Simulation summary

- Cs2PtICl3 (Amm2): HSE06 hybrid DFT calculated smallest direct gap 3.07 eV, volumetric mass density 4.00 g/cm³, decomposition energy (negative if stable) 4 meV/atom
- TaOCl2 (#12): vdW-DF3-opt2 layer exfoliation energy 14.5 meV/Å²
- NiBe7B2 (#139): r2SCAN meta-GGA shear modulus μ 107 GPa, Young's modulus (Y) 260 GPa
- Pd5PtCu2 (P4/nmm): r2SCAN meta-GGA ΔEf -0.07 eV per atom